At the vdW-DF-C09 level, a neutral Li interstitial in VB2F8 (space group C2/m) (33-atom cell) shows a net spin moment of the cell of 10 μB and a largest spin moment on one atom of 3.134 μB.